Calculated properties

monoclinic Cu4SnSiS6 (space group Cm), (001) biaxial strain, ε = -2.4%
functional: PBEsol
volume per atom: 17.7 Å3/atom

trirutile MgBi2O6, (001) biaxial strain, ε = +1%
functional: r2SCAN+SOC
volume per atom: 12.9 Å3/atom

tetragonal intermetallic Ti3Pd5 (space group P4/mmm), (001) biaxial strain, ε = +1.5%
functional: HSE06
volume per atom: 15.5 Å3/atom

monoclinic CdHg3SSe2Te (space group Cm)
functional: Stillinger-Weber (force field)
volume per atom: 28.6 Å3/atom